Computed values

crystal	system	theory	⟨d(P–host)⟩ for the bonds of P in the top atomic layer [Å]	mean length of the P atom's bonds to the host (in the second atomic layer (a fourfold site next to two anions)) [Å]	mean length of the P atom's bonds to the host (in the second atomic layer (a threefold site next to one anion)) [Å]	average phosphorus–host bond distance in the fourth atomic layer [Å]	d_avg of the P–host bonds with P in atomic layer 6 [Å]	mean length of the P atom's bonds to the host (in the eighth atomic layer) [Å]
clean GaAs(001)-c(4×4)β, strained by +3.0% in its plane	neutral P atom on As's site, cell cross-section 1.35 nm² parallel to the surface	r2SCAN+rVV10	2.41	2.44	2.37	2.37	2.40	2.40